At the LC-ωPBE-D3(BJ)/SMD//B3LYP-D4 level, the reaction in water of the HF2⁻ anion with the silicon nitride model compound Si(NH2)(OH)2-NH2 to break the Si–N bond (microsolvated by 3 extra waters, 1 mol/L etchant, associative route) (remark: this method missed its lab check) shows a ΔGRC relative to isolated reactants (T = 25 °C) of 3.9 kJ mol⁻¹, a Gibbs free energy change at 25 °C from the separated reactants to transition state 1 (Si-F bond-forming step) of 41.3 kJ mol⁻¹, a Gibbs free energy of the first intermediate (adduct) relative to the separated reactants at 25 °C of -24.7 kJ mol⁻¹, a G_rel of intermediate 2 (adduct, 25 °C, reference: reactants at infinite separation) of -32.7 kJ mol⁻¹, a ΔG of TS2 vs. separated reactants (Si–N cleavage, 25 °C) of -10.1 kJ mol⁻¹ and a free energy of the product complex with respect to the isolated reactants at 25 °C of -54.6 kJ mol⁻¹.